DFT results

AlAsGaSb [P3m1, no. 156], (11-20)-oriented surface, slab thickness = 6.2 Å
functional: PET-OMat-S (machine-learned potential)
surface energy per unit area: 0.49 J/m²

Au [I4/mmm, no. 139], (100)-oriented surface, slab thickness = 11.9 Å
functional: EAM (force field)
surface energy per unit area: 1.50 J/m²
experiment: Au (fcc, Fm-3m): mean surface energy = 1.4 J/m²

PY [Fm-3m, no. 225], (001)-oriented surface, slab thickness = 22.4 Å
functional: DFT-PBE
remark: doubtful: it includes the strain energy of another functional's geometry
surface energy per unit area: 0.73 J/m²

AsGa, (110)-oriented surface, slab thickness = 22.4 Å
functional: MS2
remark: doubtful: it includes the strain energy of another functional's geometry
surface energy per unit area: 0.71 J/m²
experiment: surface energy = 0.86 J/m² (zinc-blende, (110) face)